Calculated properties

CaSnS$_{2}$ (P4/nmm) was studied in HSE (remark: doubtful: the k-points may have missed a band edge, or a crossing of bands), where its theoretical widest gap near the Fermi level equals 0.880 eV and its theoretical gap between filled and empty levels equals 0.880 eV.

rhombohedral BaTiO$_{3}$ was studied in r²SCAN, where its theoretical widest gap near the Fermi level equals 2.720 eV and its theoretical gap between filled and empty levels equals 2.720 eV. In the lab, BaTiO3 (perovskite) shows a band gap of 3.2 eV (approximate, undoped).

LiMgH3 (R-3) was studied in HSE, where its theoretical widest gap near the Fermi level equals 4.986 eV and its theoretical gap between filled and empty levels equals 4.986 eV.

Within HSE, a Cd dopant on an Au site (Cd$_{\mathrm{Au}}$) in LiAuC$_{2}$ (P$\bar{6}$m2) (1 in 12) is found to have a theoretical widest gap near the Fermi level of 1.937 eV and a theoretical gap between filled and empty levels of 0.000 eV.